{"formula": "Zr-Ag-Al compound Zr2AgAl", "sg": "Pmmm", "xc": "r²SCAN", "principal component of the electric field gradient at the aluminum site [×10²¹ V/m²]": -2.28, "EFG asymmetry parameter η at the Al site": 0.30, "Al NQCC (absolute value) [MHz]": 8.09, "highest-frequency Al NQR line [MHz]": 2.39}